Computed values

r2SCAN+rVV10 gives a top Ni atom (originally bonded to 5 Cl) carrying 1 DME (DME = 1,2-dimethoxyethane) on NiCl2 (10-14) surface (1.44 nm² cell) a Bader charge of the Ni atom of 1.17 e, a total Bader charge of the ligands of 0.10 e, an outward displacement of the Ni atom of 0.15 Å, a length of the Ni atom's shortest bond to the surface of 2.33 Å and a number of the Ni atom's remaining bonds to the surface of 5.